We ran B3LYP-D4/C-PCM on the transition state in the aqueous cleavage of the Al-O bond of Al(OH)2(H2O)-OSi(OH)3 (a cluster model of a silicate of Al) by OH⁻ (3 further explicit waters, etchant at 1 mol/L, hydrolysis; at this point: Al-O breaks) and found that its Al-O distance (bond to the leaving group) is 2.424 Å and its magnitude of the imaginary frequency is 50 cm-1.